Computed values

[DFT-PBEsol] Fr2NaAlCl6 (Fm-3m), (110) surface, 7.3 Å film: electron affinity = 2.6 eV
[DFT-r2SCAN] Ga4NP2As (P3m1), (11-20) surface, 7.4 Å film: ionization energy = 5.4 eV
[DFT-r2SCAN] MnBeSe2 (P-4m2): shear modulus (Hill average) = 27.73 GPa, Young's modulus (Hill average) = 72.98 GPa, largest spin moment on one atom = 4.406 μB, Poisson's ratio (Hill average) = 0.316, longitudinal speed of sound in a polycrystal = 4.863 km/s, transverse speed of sound in a polycrystal = 2.524 km/s
[r2SCAN+SOC] (100) Pd2CuIn surface (I4/mmm), slab thickness = 4.1 Å (remark: doubtful): work function = 4.6 eV